Computed values

a Si dangling bond (backed by three C) near the interface of SiO2 on the polar faces of 4H-SiC (0.8 Å into the 4H-SiC from interface 1, the Si face, (0001), of 4H-SiC against SiO2, total charge 0, reaction: Si-H + HF → Si-F + H2) was studied in HSE06 + transition-state theory with a kT/h prefactor (remark: one path at one site in one model; not checked against measurements), where its log10(kf/s⁻¹) with zero-point energy correction at 125 °C equals -4.6, its log10(kf/s⁻¹) with zero-point energy correction at 400 °C equals 2.8, its log10 of the ZPE-corrected reverse rate constant in s⁻¹ at 125 °C equals -13.0 and its log10 of the ZPE-corrected reverse rate constant in s⁻¹ at 400 °C equals -2.2. normal Si-Si bond near the interface between Si(001) and SiO2 (0.2 Å into the amorphous SiO2 from interface 2, total charge 0, reaction: Si-Si + H2 → Si-H + H-Si) was studied in HSE06 + transition-state theory with a kT/h prefactor (remark: one path at one site in one model; a route with other bond changes is lower; not checked against measurements), where its log10(kf/s⁻¹) with zero-point energy correction at 125 °C equals -18.2, its log10(kf/s⁻¹) with zero-point energy correction at 400 °C equals -5.3, its log10 of the ZPE-corrected reverse rate constant in s⁻¹ at 125 °C equals -13.3 and its log10 of the ZPE-corrected reverse rate constant in s⁻¹ at 400 °C equals -2.3.